Compound; Space group; Functional; Shear modulus [GPa]; Young's modulus [GPa]; Poisson ratio; Density [g/cm³]; Hydrostatic bulk modulus [GPa]; Universal anisotropy index; observed
ScMgCuSe3; P21/m, no. 11; r²SCAN; 15.7; 43.4; 0.38; 5.01; 61.1; 21; -
CuMoZr2; Fm-3m, no. 225; r²SCAN; 54.9; 146; 0.33; 7.92; 143; 0.10; -
Ga5La4Ca; P4/mmm, no. 123; r²SCAN; 26.4; 67.7; 0.28; 5.95; 52.1; 1.8; -
InTeO3F; P21/c, no. 14; r²SCAN+rVV10; 21.7; 55.0; 0.27; 5.99; 32.1; 4.0; -
CoNiS4; P21/c, no. 14; r²SCAN; 70.1; 171; 0.22; 4.63; 103; 0.13; -
2H-TaS2; -; r²SCAN+rVV10; 34.9; 86.0; 0.23; 6.96; 36.4; 5.6; density = 6.86 g/cm³ (hexagonal)
RuCo4Nb; F-43m, no. 216; r²SCAN; 98.8; 259; 0.31; 9.65; 230; 0.02; -
Al3TmC3; P63/mmc, no. 194; r²SCAN; 152; 352; 0.16; 5.55; 172; 0.02; -
Ga3Fe13; Amm2, no. 38; r²SCAN; 63.8; 168; 0.32; 8.02; 154; 4.1; -
CuNi2Mn; P4/mmm, no. 123; r²SCAN; 79.7; 207; 0.30; 8.56; 174; 1.4; -
MnSb2F12; P-1; r²SCAN+U+rVV10; 13.7; 33.9; 0.23; 4.37; 20.7; 0.85; -
HgPb2O2Cl2; C2/m, no. 12; r²SCAN+rVV10; 15.0; 40.0; 0.34; 7.92; 39.5; 0.99; -
TlRbBr2; P4/mmm, no. 123; r²SCAN+rVV10; 12.5; 31.9; 0.28; 5.82; 23.7; 0.16; -
BiHf2Sc2Sb; I4mm, no. 107; r²SCAN; 41.6; 108; 0.30; 9.25; 88.9; 0.57; -
SnYTe; P4/nmm, no. 129; r²SCAN+rVV10; 36.5; 91.5; 0.25; 6.66; 60.6; 0.70; -
Ba4GeP4; P-43n, no. 218; r²SCAN+rVV10; 23.2; 59.4; 0.28; 4.41; 44.8; 0.42; -
Al2PdCa; Cmcm, no. 63; r²SCAN; 38.6; 95.4; 0.24; 4.17; 54.8; 0.83; -
Pb3La5Se; P63/mcm, no. 193; r²SCAN; 30.9; 77.7; 0.26; 7.83; 52.0; 0.25; -
Ni2LaSrAs2; P-3m1, no. 164; r²SCAN; 43.0; 111; 0.29; 6.49; 84.6; 0.18; -
Sc5Co2Al4; Pbam; r²SCAN; 61.1; 150; 0.22; 3.83; 89.9; 0.20; -
Au2Pd2Sc3; C2/m, no. 12; r²SCAN; 33.7; 92.1; 0.37; 9.74; 114; 1.3; -
MgZrPd4Zn2; P4/mmm; r²SCAN; 27.3; 76.9; 0.41; 8.98; 141; 16; -
WNa2O2F4; Pbcn, no. 60; r²SCAN; 17.8; 46.5; 0.31; 4.52; 40.7; 0.24; -
VNi4Pd; F-43m; r²SCAN; 108; 278; 0.28; 9.32; 213; 0.05; -